DFT results

When a surface O atom (bonded to 2 Al, and to Si of the adsorbate; 0.4 Å above the adsorbate-free surface's top heavy atom) beside reacted SiMe3(OH) (split into C2H7OSi (on Al and O) and CH3 (on Al)) on bare α-Al2O3(0001) (coverage 0.73 per nm²) is calculated with r2SCAN+rVV10 (remark: other products may be lower), the smallest bond length d(O–Al) is 1.93 Å, the longest O–Al bond is 2.03 Å and the O–Si(ads) bond length is 1.67 Å.